Compound  Case  Method  Remark  Quadrupole coupling C_Q of ¹¹⁵In [MHz]
a-InGaZnO4 cooled at a rate of 3 × 10¹² K/s  In atom (bonded to 6 O at 2.10 to 2.51 Å), defect-free, quenched sample 3  LAK on r2SCAN geometries  such values missed their lab check, which had only other elements; a learned potential made the glass  -255